* gaseous TiF2Cl, name: chlorodifluorotitanium: binary-encounter-Bethe (BEB) theory on Hartree-Fock orbitals with an ωB97M-V threshold (remark: not checked against measurements) Maxwell-averaged electron ionisation rate coefficient ⟨σv⟩ at T_e = 2 eV 8.8e-17 m³/s, Maxwell-averaged electron ionisation rate coefficient ⟨σv⟩ at T_e = 3 eV 8.8e-16 m³/s, Maxwell-averaged electron ionisation rate coefficient ⟨σv⟩ at T_e = 5 eV 7e-15 m³/s, Maxwell-averaged electron ionisation rate coefficient ⟨σv⟩ at T_e = 10 eV 4.3e-14 m³/s
* outward N diffusion at the (0001) surface of ferromagnetic Co, θ_N = 4.2 nm⁻² (2 atoms/cell), least-bound atom, IS: lowest minimum at depth 2.15–4.3 Å, FS: lowest subsurface minimum at depth ≤ 2.15 Å, rest of the adlayer still adsorbed: r2SCAN+rVV10 on rescaled rev-vdW-DF2 geometries (remark: not checked against measurements) overall activation energy (no ZPE) 1.57 eV